First-principles data

At the PBEsol level, Ca3ZnTa4N4O8 (space group P-42m) shows a formation energy of -2.17 eV/atom.
At the rVV10 level, PtVSe4 (space group C2/m) shows a formation energy of -0.44 eV/atom.